DFT results

We ran vdW-DF2 on NbW4Mo (space group C2/m, #12) and found that its cell volume per atom is 17.3 Å^3/atom. We ran r²SCAN on HfNb2O7 (space group Pa-3, #205) (under 4 GPa pressure) and found that its unit-cell parameter a is 8.810 angstrom, its mass density is 4.627 g/cm3, its average nearest-neighbor distance ⟨dNN⟩ is 1.846 angstrom, its shortest center-to-vertex distance in the Hf coordination polyhedron is 2.042 angstrom, its longest Hf bond length in the first coordination shell is 2.042 angstrom and its volume change is -12.06 %. When Mo2P3 (space group P-6m2, #187) is calculated with HISS, the lowest optical-branch frequency at the BZ center (negative for an imaginary mode) is 157.5 cm^-1. We ran r2SCAN+D3(BJ) on ordered ScOI0.5Br0.5 (space group C2/m, #12) (remark: doubtful: the cell and its end members may not have kept one structure) and found that its E_mix (ref. ScOI and ScOBr, both C2/m) is 13.49 meV per atom. We ran AM05 on ordered In0.5Al0.25Ga0.25P0.5Sb0.5 (space group Cm, #8) (-2.4% equibiaxial strain in (010), other strain components zero) and found that its theoretical smallest valence-to-conduction band gap at the same k-point is 0.656 eV. We ran PBEsol on ordered SmAgZn0.5Hg0.5Ga2 (space group C222, #21) and found that its magnetization M is 1.16 μB per atom. We ran r²SCAN on ordered Mg0.25Cd0.25Hg0.5S (space group P3m1, #156) (using the MgCdHg2Se4 cell parameters) and found that its average nearest-neighbor distance ⟨dNN⟩ is 2.631 angstrom and its average distance from the S site to its 4 nearest neighbors is 2.648 angstrom. When Na2CaMgAs2 (space group P-4m2, #115) is calculated with HSE06, the cell volume per atom is 26.2 Å^3/atom. When ScRh2NiB (space group P4/mmm) (-3% biaxial strain in the (110) plane) is calculated with MACE-MPA-0 (machine-learned potential), the cell volume per atom is 12.9 Å^3/atom. We ran PBEsol on Ti2ZrC (space group C2/m, #12) and found that its mean density of states in a window of roughly ±0.2 eV centred on EF is 0.866 states/eV per atom, its G_VRH is 50.11 GPa, its VRH-averaged elastic modulus E is 132.3 GPa, its polarization-averaged intraband plasma energy is 3.634 eV, its directionally averaged resistivity–mean free path product is 12.47 10⁻¹⁶ Ω m² and its VRH Poisson's ratio is 0.320. We ran MN12-L on B2NP (space group P3m1, #156) and found that its theoretical smallest valence-to-conduction band gap at the same k-point is 1.099 eV. When HfNiRhIn (space group F-43m) (on the lattice of HfRuRhIn) is calculated with HISS, the magnetization M is 0.11 μB per atom. When Cd3S2Te (space group P63mc) is calculated with r2SCANh, the theoretical smallest valence-to-conduction band gap at the same k-point is 0.829 eV. When PdPtSn2S8 (space group P-1, #2) (+3.6% equibiaxial strain in (100), other strain components zero) is calculated with PET-MAD-S 1.6+D3(BJ) (machine-learned potential), the E_strained − E_unstrained is 30.94 meV per atom and the half-trace of the in-plane stress tensor (compression negative) is 6.225 GPa. When CuAg (space group Fd-3m, #227) is calculated with TM (remark: doubtful), the mean density of states in a window of roughly ±0.2 eV centred on EF is 0.317 states/eV per atom. We ran PBEsol on Ga2Al2PN3 (space group R3m, #160) and found that its enthalpy of formation is -0.70 eV atom⁻¹. We ran PBEsol on NaK3S2 (space group P-4m2) and found that its me* is 0.34 m_e. We ran PET-OMAD-S (machine-learned potential) on CuCNSe (space group R3m, #160) and found that its elastic stiffness coefficient c44 is 7.57 GPa, its VRH Poisson's ratio is 0.360, its longitudinal sound velocity vl (polycrystalline) is 4.203 km s⁻¹, its transverse sound velocity vt of the polycrystalline aggregate is 1.967 km s⁻¹ and its Debye characteristic temperature from elastic data is 246.6 K. We ran evGW0@r2SCAN on orthorhombic BeSiN2 ((001) biaxial strain, ε = +0.8%) and found that its theoretical smallest valence-to-conduction band gap at the same k-point is 7.251 eV. When CaGaH5 (space group P2_1, #4) ((001) biaxial strain, ε = +1%) is calculated with r²SCAN, the cell volume per atom is 10.7 Å^3/atom. We ran PBEsol+U on TmBi2O4Br (space group P4/mmm) (+1.5% biaxial strain in the (001) plane) and found that its maximum atom-resolved spin moment is 1.953 Bohr magnetons and its half-trace of the in-plane stress tensor (compression negative) is 3.453 GPa. We ran PBEsol on InAl3N4 (space group R3m) (+3.6% biaxial strain in the (0001) plane, other dimensions held) (remark: doubtful) and found that its E_strained − E_unstrained is 37.21 meV per atom. We ran PBEsol on AuPbAs (space group P3m1, #156) (remark: doubtful) and found that its mean magnitude of the group velocity on the Fermi surface is 9.445 10⁵ m/s. We ran HISS on MoPt2Se4Te2 (space group P-3m1, #164) and found that its theoretical bandgap is 0.00 eV.